We ran rev-vdW-DF2 on the reaction MoOI2* → MoOI* + I* on Mo(111) and found that its Mo-I bond length in the transition state (breaking bond) is 4.25 Å, its magnitude of the imaginary vibrational wavenumber at the saddle point, slab kept rigid is 32 1/cm, its net Bader charge of the adsorbate at the transition state is -1.33 e and its zero-point energy correction to the forward activation energy is -0.01 eV.